DFT results

1. HfZrO<sub>4</sub> (HZO) (space group Pc, #7), C-La pair (C<sub>O</sub>–La<sub>Hf</sub>), polar orthorhombic phase, Hf and Zr in alternate (001) planes, charge 0, spin 1/2, on the O site with 2 Hf and 2 Zr at a mean 2.19 Å, about C1 symmetry, nucleus: Zr with 6 O at 2.05 to 2.18 Å and 1 C at 2.59 Å, 2.59 Å from the atom with the most spin: DFT-HSE06 (remark: this charge is never the stable one) f-orbital spin population in the atom's PAW sphere 0.001 electrons